According to r²SCAN, trigonal K1 O3 Se1 Tl1 (P-3) has a heat of formation of -1.23 eV per atom.